Task: estimate the DFT (LDA) result for trigonal WMoN2 in P3m1, #156 (+1.5% biaxial strain in the (0001) plane).
Answer: out-of-plane strain normal to (0001) -0.862 %

Task: estimate the DFT-PBE result for hexagonal CoPtCu6 in P-6m2, #187 (-1.5% biaxial strain in the (0001) plane).
Answer: out-of-plane strain normal to (0001) 1.150 %

Q: What does DFT-PBEsol give for trigonal SnGe2SeTe2 in P3m1, #156 (+1.5% biaxial strain in the (0001) plane)?
A: The out-of-plane strain normal to (0001) is -1.526 %.

Task: estimate the PBE+D3(BJ) result for trigonal Al4Se3S in P3m1, #156 (+1.5% biaxial strain in the (0001) plane).
Answer: out-of-plane strain normal to (0001) -0.838 %

Q: What does PBE+D3(BJ) give for trigonal WMoS3Te in P3m1, #156 (+1.5% biaxial strain in the (0001) plane)?
A: The out-of-plane strain normal to (0001) is -0.627 %.

Task: estimate the DFT-PBEsol result for trigonal Sc2InGaO6 in P-3m1, #164 (+1.6% biaxial strain in the (0001) plane).
Answer: out-of-plane strain normal to (0001) -1.079 %

Q: What does DFT-PBEsol give for hexagonal Y2InGaO6 in P-6m2, #187 (+2% biaxial strain in the (0001) plane)?
A: The out-of-plane strain normal to (0001) is -2.283 %.

Task: estimate the DFT-PBEsol result for wurtzite CdSe in P63mc (-0.8% biaxial strain in the (0001) plane).
Answer: out-of-plane strain normal to (0001) 0.735 %

Q: What does rev-vdW-DF2 give for rhombohedral PbBrI in R3m, #160 (+2.4% biaxial strain in the (0001) plane)?
A: The out-of-plane strain normal to (0001) is -2.882 %.

Q: What does PBE+D3(BJ) give for hexagonal bismuth tellurochloride in P63mc, #186 (+3% biaxial strain in the (0001) plane)?
A: The out-of-plane strain normal to (0001) is -3.794 %.

Q: What does DFT-PBE give for rhombohedral InGaO3 in R-3, #148 (+3.6% biaxial strain in the (0001) plane)?
A: The out-of-plane strain normal to (0001) is -2.779 %.

Task: estimate the DFT-PBE result for hcp silver (+1.5% biaxial strain in the (0001) plane).
Answer: out-of-plane strain normal to (0001) -1.196 %